First-principles data

With GGA-PBEsol, we obtain for AuAgK₈Br₆ in #71 an electron effective mass m* of 0.58 m_e.
With EV93, we obtain for RhLiCs₂F₆ in #164 (+2% [11-20] uniaxial strain, lateral dimensions fixed) (remark: doubtful) an electron effective mass m* of 7.39 m_e.
Calculations on HgCd₂Pb₂Se₅ in #8 with r²SCAN yield an electron effective mass m* of 0.30 m_e.
Calculations on ordered SrIn₁.₅Ga₀.₅O₄ in #166 with GGA-PBEsol yield an electron effective mass m* of 0.28 m_e.
Calculations on PdBaO₃ in #194 with SCAN yield an electron effective mass m* of 1.05 m_e.
Calculations on AlWO₄ in #12 (+3% isotropic strain within the (100) plane) with r²SCAN (remark: doubtful) yield an electron effective mass m* of 2.52 m_e.
With rev-vdW-DF2, we obtain for nitrogen in #2 an electron effective mass m* of 1.35 m_e.
With LAK, we obtain for AlAsSiS in #156 (-0.5% isotropic strain within the (0001) plane) an electron effective mass m* of 0.56 m_e.
With vdW-DF-C09, we obtain for BaPbHgO2Cl2 in Cm an electron effective mass m* of 0.75 m_e.
With HSE06+D3, we obtain for C₇H₈Cl₂O₄ in #5 an electron effective mass m* of 4.76 m_e.
Calculations on boron triiodide in #176 (pressure: 4 GPa) with r²SCAN yield an electron effective mass m* of 0.89 m_e.
Calculations on Cd₂MgSSe₂ in #36 with AM05 yield an electron effective mass m* of 0.15 m_e.
With HSE06, we obtain for GaAuClBr₃ in #1 an electron effective mass m* of 0.47 m_e.
Calculations on CaGe₃Te₄ in #6 with r²SCAN yield an electron effective mass m* of 0.22 m_e.
Calculations on C12H18Cd2Cl4N6S2 in P-1 with PBEsol+D3 (remark: doubtful) yield an electron effective mass m* of 2.81 m_e.
With HSE06+D3, we obtain for NS₃F in #7 an electron effective mass m* of 1.31 m_e.
Calculations on ordered Cs₀.₅Rb₁.₅S in #115 with GGA-PBEsol yield an electron effective mass m* of 0.34 m_e.
Calculations on AlTlAgLiS₄ in #82 with LMBJ yield an electron effective mass m* of 0.52 m_e.
With r²SCAN, we obtain for Mo₂AgAlO₈ in #164 an electron effective mass m* of 1.97 m_e.
Calculations on Te₂O₂SeS in #6 (+2% isotropic strain within the (001) plane) with TASK yield an electron effective mass m* of 0.31 m_e.
With OFR2, we obtain for In₅LiS₄Se₄ in #111 an electron effective mass m* of 0.17 m_e.
With BEEF-vdW, we obtain for K₂BaGeSSe₃ in #1 (remark: doubtful) an electron effective mass m* of 0.36 m_e.
Calculations on Ga₂CS in #122 with GGA-PBEsol yield an electron effective mass m* of 0.35 m_e.
Calculations on Mg₃STe₂ in #156 with GGA-PBEsol yield an electron effective mass m* of 0.24 m_e.
Calculations on AlIn₂P₂As in #156 (+0.8% isotropic strain within the (0001) plane) with GGA-PBEsol yield an electron effective mass m* of 0.06 m_e.
Calculations on C50H48N6Se2 in P-1 with mBEEF yield an electron effective mass m* of 2.60 m_e.
Calculations on red lead in #55 (uniaxial strain ∥ [100]: +1%) with SOGGA11 yield an electron effective mass m* of 0.57 m_e.
With LDA, we obtain for Sn₃MgO₄ in #107 (sheared by +1.2% between the [110] and [001] axes) an electron effective mass m* of 0.46 m_e.
With rev-vdW-DF2, we obtain for C₃Se₂ in #64 (at the lattice parameters of C₃S₂) (remark: doubtful) an electron effective mass m* of 0.89 m_e.
Calculations on Se₂Te in #5 with rev-vdW-DF2 (remark: doubtful: the gap is so narrow that the bands may be inverted) yield an electron effective mass m* of 0.06 m_e.
Calculations on Be₂SrNa₂F₈ in #166 (sheared by +1.2% between the [11-20] and [1-100] axes) with GGA-PBEsol yield an electron effective mass m* of 0.55 m_e.
With GGA-PBEsol, we obtain for ordered Hf₀.₅Zr₀.₅O₂ in #7 an electron effective mass m* of 1.89 m_e.